Simulation summary

Formula  Symmetry  System  Theory  Result
(100)-oriented Nb5 Ti1 surface  Cmmm  d_slab = 4.6 Å  r2SCAN+SOC  work function 4.44 eV
(101̄0)-oriented As2 La1 Li3 surface  P3̄m1  d_slab = 18.7 Å  HSE12s  calculated energy gap 0.70 eV